Simulation summary

* ordered In0.5Ga0.5Te [P4/mmm, no. 123], at a pressure of 1.5 GPa: r²SCAN volume change -2.946 %
* Co4PtNi [P6/mmm, no. 191], at a pressure of 12 GPa: r²SCAN volume change -4.875 %